Simulation summary

Formula & Space group & Case & Functional & Energy of formation [eV/atom] \\
\hline
Sc3AsTe3 & I4132 & - & DFT (r2SCAN) & -1.46 \\
BaGaBi$_2$ & Cmcm, orthorhombic & - & r2SCAN+rVV10 & -0.52 \\
MgIn$_2$SnN$_4$ & I$\bar{4}$, tetragonal & - & DFT (r2SCAN) & -0.28 \\
Eu2RuH6 & Fm-3m & - & DFT (r2SCAN) & -0.68 \\
tetragonal Ruddlesden–Popper Ca$_3$Mn$_2$O$_7$ & - & - & DFT (r2SCAN) & -2.72 \\
Th & Fm$\bar{3}$m, cubic & - & DFT (r2SCAN) & 0.00 \\
Bi$_8$MgGe$_7$Se$_{20}$ & Cm, monoclinic & non-spin-polarized & r2SCAN+rVV10 & -0.38 \\
CaYCuSe$_3$ & Cmcm, orthorhombic & - & DFT (r2SCAN) & -1.74 \\
ScBr & R$\bar{3}$m, rhombohedral & non-spin-polarized & r2SCAN+D4 & -1.27 \\
TbCrTeO$_6$ & P$\bar{3}$1c, trigonal & - & r2SCAN+U & -2.41 \\
Zr$_4$GaC$_2$ & Cmcm, orthorhombic & - & DFT (PBEsol) & -0.78 \\
ThMo2Ge2C & P4/mbm & - & r2SCAN+rVV10 & -0.48 \\
Ag(SO2)(AsF6) & P21/c & - & DFT (r2SCAN) & -1.81 \\
tI32-BaGe$_3$ & - & non-spin-polarized & DFT (r2SCAN) & -0.33 \\
La$_5$Sn$_4$ & Pnma, orthorhombic & - & DFT (r2SCAN) & -0.93 \\
Zr$_{20}$Si$_{16}$B & P1, triclinic & non-spin-polarized & DFT (r2SCAN) & -0.91 \\
VO(AsO$_4$) & P2$_1$/c, monoclinic & - & DFT (r2SCAN) & -1.86 \\
Au$_{32}$C & Pm$\bar{3}$m, cubic & non-spin-polarized & DFT (r2SCAN) & 0.14 \\
Fe$_{13}$Pb$_3$ & Pm$\bar{3}$m, cubic & - & DFT (r2SCAN) & 0.28 \\
Pd$_{13}$Sn$_9$ & P3$_1$21, trigonal & - & DFT (r2SCAN) & -0.49 \\
LaMgHg & P$\bar{6}$2m, hexagonal & - & r2SCAN+rVV10 & -0.49 \\
ZrGe2O6 & P-31m & - & DFT-LDA & -2.58 \\
glaserite-type K$_3$TmV$_2$O$_8$ & - & - & r2SCAN+rVV10 & -2.87 \\
Ga$_8$Ta$_7$MoF$_{48}$ & P1, triclinic & - & DFT (r2SCAN) & -2.99 \\
Mg3Cu2Si2 & Pbcm & - & DFT (r2SCAN) & -0.14 \\
CdGeAsP & I2$_1$2$_1$2$_1$, orthorhombic & - & DFT (r2SCAN) & -0.16 \\
LuY15Mo16O48 & Cm & - & r2SCAN+U & -2.96 \\
Sr$_6$SnO$_8$ & Fm$\bar{3}$m, cubic & - & DFT (r2SCAN) & -2.79 \\
Pb$_{15}$SnO$_{16}$ & Cm, monoclinic & - & HSE06+D3 & -1.06 \\
CaMgTl & Pnma, orthorhombic & - & r2SCAN+rVV10 & -0.38 \\
RbPbBr3 & Pnma & - & r2SCAN+rVV10 & -1.46 \\
Ti$_5$TaC$_3$ & C2/m, monoclinic & - & DFT (r2SCAN) & -0.70 \\